Crystal  System  Functional  Remark  Result
Si DB with Si_2O backbonding near the Al2O3/Si(001) interface  0.6 Å into the Si from interface 1, the upper (001) face of Si against Al2O3, total charge +1, reaction: Si-H + H in a bond of the channel → bare Si + H2  HSE  one path at one site in one model; an end point may not be fully relaxed; more than one step, with one saddle converged; this method missed its lab check  energy of the transition state with respect to a lone neutral dangling bond, a free H2 molecule and a hole at the Si VBM 0.32 eV
OH-terminated amorphous TiO2 (4.1 OH nm⁻²)  bis(ethylcyclopentadienyl)ruthenium adsorbed, supercell area of 1.46 nm²  r2SCAN+rVV10  one patch of a glass that a learned potential made  change in the cell's dipole moment on adsorption (positive if its positive end points outward) 0.35 e Å; adsorption-energy ZPE correction 0.03 eV; ΔS_ads (harmonic, 250 °C, 1 bar) -184 J/(mol K)